Computed values

crystal, case, functional, remark, result
amorphous InGaZnO4 (a-InGaZnO4), "Zn atom (with a share of the trapped electrons; neighbours O at 1.97, 2.02 and 2.07 Å; nearest metal Zn at 2.38 Å; 2.65 Å from the defect) at interstitial H (charge -1; as a hydroxyl; nearest metals Zn at 2.5 Å, Ga at 2.7 Å, Zn at 2.7 Å, In at 2.8 Å and Zn at 2.8 Å)", HSE06 on r²SCAN geometries, "such values missed their lab check; a learned potential made the glass; metals trap two of the electrons, and in HSE06 such forms are almost never as stable as charge +1; includes a lasting rearrangement of the glass; the sign means little, as η is near 1", quadrupole coupling C_Q of ⁶⁷Zn 17.0 MHz; field-gradient asymmetry η 0.99
amorphous InGaZnO_x (In/Ga/Zn molar ratio 1/1/2), "Zn atom (bonded to 4 O at 1.91 to 2.12 Å), melt-quench model no. 3, without defects", HSE06 on r²SCAN geometries, "such values missed their lab check; a learned potential made the glass; the sign means little, as η is near 1", quadrupole coupling C_Q of ⁶⁷Zn -17.6 MHz
amorphous In-Ga-Zn oxide (In:Ga:Zn = 2:2:1), "Zn atom (neighbours O at 1.88, 1.94, 2.01 and 2.03 Å; nearest metal In at 2.92 Å; 2.66 Å from the defect) at interstitial H (charge +1; as a hydroxyl; nearest metals Ga at 2.3 Å, Ga at 2.4 Å, Ga at 2.6 Å, Zn at 2.7 Å and In at 2.7 Å)", r2SCAN, such values missed their lab check; a learned potential made the glass, quadrupole coupling C_Q of ⁶⁷Zn -26.3 MHz; field-gradient asymmetry η 0.36
amorphous gallium-zinc oxide (1:1 Ga:Zn), "Zn atom (bonded to 4 O; 3.97 Å from the defect) at an O vacancy (charge 0; the missing O was bonded to 1 Ga and 2 Zn; nearest metals Ga at 1.4 Å, Zn at 1.6 Å, Zn at 2.2 Å, Ga at 3.1 Å and Ga at 3.5 Å)", LAK on r²SCAN geometries, such values missed their lab check; a learned potential made the glass, quadrupole coupling C_Q of ⁶⁷Zn 20.1 MHz
amorphous InGaZnO_x (In/Ga/Zn molar ratio 1/1/4), "Zn atom (bonded to 4 O at 1.88 to 2.08 Å), melt-quench model no. 3, without defects", r²SCAN with semicore states, such values missed their lab check; a learned potential made the glass, quadrupole coupling C_Q of ⁶⁷Zn -24.6 MHz
amorphous InGaZnO_x (In/Ga/Zn molar ratio 3/1/2), "Zn atom (bonded to 5 O; 2.45 Å from the defect) at interstitial H (charge -1; as H on metal; nearest metals In at 1.7 Å, Zn at 2.4 Å, Zn at 2.4 Å, Zn at 2.5 Å and In at 2.8 Å)", HSE06 on r²SCAN geometries, such values missed their lab check; a learned potential made the glass; usually not the lowest form at this charge, quadrupole coupling C_Q of ⁶⁷Zn 27.3 MHz
amorphous In-Zn oxide (In:Zn = 5:1), "Zn atom (bonded to 5 O at 1.99 to 2.25 Å), defect-free, quenched sample 2", r²SCAN with semicore states, such values missed their lab check; a learned potential made the glass, quadrupole coupling C_Q of ⁶⁷Zn 22.2 MHz
amorphous indium-zinc oxide (1:3 In:Zn), "Zn atom (bonded to 4 O; 2.79 Å from the defect) at an O vacancy holding one H (charge -1; as H on metal; the missing O was bonded to 1 In and 3 Zn; nearest metals Zn at 1.9 Å, Zn at 2.0 Å, Zn at 2.1 Å, In at 2.1 Å and Zn at 3.0 Å)", HSE06 on r²SCAN geometries, "such values missed their lab check; a learned potential made the glass; it may ionize in a larger cell; metals trap two of the electrons, and in HSE06 such forms are almost never as stable as charge +1", quadrupole coupling C_Q of ⁶⁷Zn 30.6 MHz
amorphous InGaZnO_x (In/Ga/Zn molar ratio 1/3/6), "Zn atom (bonded to 4 O at 1.92 to 2.12 Å), melt-quench model no. 3, without defects", r²SCAN with semicore states, such values missed their lab check; a learned potential made the glass, quadrupole coupling C_Q of ⁶⁷Zn 28.1 MHz
amorphous gallium-zinc oxide (1:5 Ga:Zn), "Zn atom (bonded to 4 O; 3.11 Å from the defect) at interstitial H (charge -1; as H on metal; nearest metals Ga at 1.6 Å, Zn at 2.0 Å, Zn at 2.8 Å, Zn at 2.9 Å and Zn at 3.1 Å)", HSE06 on r²SCAN geometries, such values missed their lab check; a learned potential made the glass; usually not the lowest form at this charge; includes a lasting rearrangement of the glass, quadrupole coupling C_Q of ⁶⁷Zn 30.9 MHz
amorphous InGaZnO_x (In/Ga/Zn molar ratio 1/3/2), "Zn atom (bonded to 4 O; to 5 O without the defect; 2.53 Å from the defect) at an O vacancy (charge 0; the missing O was bonded to 2 In, 1 Ga and 1 Zn; nearest metals In at 1.8 Å, In at 1.9 Å, Ga at 2.2 Å, Zn at 2.5 Å and Ga at 3.6 Å)", LAK on r²SCAN geometries, such values missed their lab check; a learned potential made the glass, quadrupole coupling C_Q of ⁶⁷Zn 18.1 MHz
amorphous InGaZnO_x (In/Ga/Zn molar ratio 2/1/1), "Zn atom (bonded to 4 O; 2.56 Å from the defect) at interstitial H (charge +1; as a hydroxyl; nearest metals Ga at 2.5 Å, Zn at 2.6 Å, In at 2.7 Å, Zn at 2.8 Å and In at 3.0 Å)", HSE06 on r²SCAN geometries, such values missed their lab check; a learned potential made the glass; includes a lasting rearrangement of the glass, quadrupole coupling C_Q of ⁶⁷Zn 31.7 MHz
amorphous InGaZnO_x (In/Ga/Zn molar ratio 5/1/3), "Zn atom (neighbours O at 1.93, 2.02 and 2.06 Å; H at 1.64 Å; nearest metal Zn at 2.74 Å; 1.64 Å from the defect) at an O vacancy holding one H (charge +1; as H on metal; the missing O was bonded to 2 In and 2 Zn; nearest metals Zn at 1.7 Å, In at 2.5 Å, In at 2.7 Å, Zn at 2.8 Å and Ga at 3.1 Å)", r2SCAN, "such values missed their lab check; a learned potential made the glass; includes a lasting rearrangement of the glass; the sign means little, as η is near 1", quadrupole coupling C_Q of ⁶⁷Zn 24.0 MHz; field-gradient asymmetry η 0.87
amorphous InGaZnO_x (In/Ga/Zn molar ratio 5/1/6), "Zn atom (bonded to 4 O; 3.48 Å from the defect) at an O vacancy holding one H (charge +1; as H on metal; the missing O was bonded to 1 In, 1 Ga and 2 Zn; nearest metals Ga at 1.8 Å, Zn at 2.0 Å, In at 2.1 Å, Zn at 2.7 Å and Zn at 3.0 Å)", LAK on r²SCAN geometries, such values missed their lab check; a learned potential made the glass, quadrupole coupling C_Q of ⁶⁷Zn 21.5 MHz
amorphous InGaZnO_x (In/Ga/Zn molar ratio 2/1/3), "Zn atom (neighbours O at 1.92, 2.09 and 2.13 Å; H at 1.54 Å; nearest metal Zn at 3.04 Å; 1.54 Å from the defect) at an O vacancy holding one H (charge -1; as H on metal; the missing O was bonded to 1 In, 2 Ga and 1 Zn; nearest metals Ga at 1.3 Å, In at 1.7 Å, Zn at 2.7 Å, Ga at 3.1 Å and Zn at 3.3 Å)", r2SCAN, "such values missed their lab check; a learned potential made the glass; metals trap two of the electrons, and in HSE06 such forms are almost never as stable as charge +1", quadrupole coupling C_Q of ⁶⁷Zn -37.9 MHz; field-gradient asymmetry η 0.31
amorphous indium-zinc oxide (1:5 In:Zn), "Zn atom (bonded to 4 O and 1 H; to 4 O without the defect; 1.86 Å from the defect) at an O vacancy holding one H (charge -1; as H on metal; the missing O was bonded to 4 Zn; nearest metals Zn at 1.8 Å, Zn at 1.9 Å, Zn at 2.1 Å, Zn at 2.7 Å and Zn at 3.1 Å)", r2SCAN, "such values missed their lab check; a learned potential made the glass; it may ionize in a larger cell; metals trap two of the electrons, and in HSE06 such forms are almost never as stable as charge +1", quadrupole coupling C_Q of ⁶⁷Zn 6.9 MHz; field-gradient asymmetry η 0.76